Simulation summary

formula, system, functional, remark, result
the reaction Ir(C2H4)(CO)3* → Ir(CO)3* + C2H4* on Al/Ir-terminated IrAl(110), -, harmonic transition-state theory on r2SCAN+rVV10//rev-vdW-DF2, "the same calculation in rev-vdW-DF2 missed its lab check on barriers; the barrier may be too low, as DFT didn't follow the whole path; the barrier may be far too high, as the path may not begin at the reactant's lowest pose", log10 of the rate constant of the forward reaction in s⁻¹ at 200 °C 4.9; log10 of the rate constant of the forward reaction in s⁻¹ at 300 °C 6.5; log10 of the rate constant of the forward reaction in s⁻¹ at 400 °C 7.6; base-10 logarithm of the per-site reverse rate constant in s⁻¹ at 300 °C and unit coverages 1.5
the reaction CH2C(O)CHC(CH2)O* → CH2C(O)CHCO* + CH2* on Ni(111), -, harmonic transition-state theory on optB88-vdW//rev-vdW-DF2, the same calculation in rev-vdW-DF2 missed its lab check on barriers, log10 of the rate constant of the forward reaction in s⁻¹ at 200 °C 3.7; log10 of the rate constant of the forward reaction in s⁻¹ at 300 °C 5.4; log10 of the rate constant of the forward reaction in s⁻¹ at 400 °C 6.7; base-10 logarithm of the per-site reverse rate constant in s⁻¹ at 300 °C and unit coverages 8.0
the reaction Al(N(CH3)2)Cl2* → Al(N(CH3)2)Cl* + Cl* on Al-terminated RuAl(100), -, harmonic transition-state theory on optB88-vdW//rev-vdW-DF2, the same calculation in rev-vdW-DF2 missed its lab check on barriers, log10 of the rate constant of the forward reaction in s⁻¹ at 200 °C 7.8; log10 of the rate constant of the forward reaction in s⁻¹ at 300 °C 8.7; log10 of the rate constant of the forward reaction in s⁻¹ at 400 °C 9.4; base-10 logarithm of the per-site reverse rate constant in s⁻¹ at 300 °C and unit coverages 12.0; reactive sticking coefficient at 300 °C (log10) 0.0
reaction NH3* + O* → NH2* + OH* on Ru(0001) precovered with 11.8 O per nm², periodic surface cell of 1.02 square nanometres, harmonic transition-state theory on r2SCAN+rVV10//rev-vdW-DF2, the same calculation in rev-vdW-DF2 missed its lab check on clean surfaces' barriers, "log10 k_fwd (s⁻¹ per site, unit coverages) at 200 °C -6.5; log10 k_fwd (s⁻¹ per site, unit coverages) at 300 °C -3.1; log10 k_fwd (s⁻¹ per site, unit coverages) at 400 °C -0.8; base-10 logarithm of the per-site reverse rate constant in s⁻¹ at 300 °C and unit coverages 5.1"